{"formula": "Sc5InN6", "sg": "Cmmm", "case": "Ge substituting for N (site 3 of 4), 1 in 12", "xc": "PBE", "remark": "doubtful", "net spin moment of the cell [μB]": 0.334, "largest spin moment on one atom [μB]": 0.086}
{"formula": "CsCaBr3", "sg": "P63/mmc", "case": "neutral Ca vacancy, 30-atom cell", "xc": "r2SCAN", "net spin moment of the cell [μB]": 2}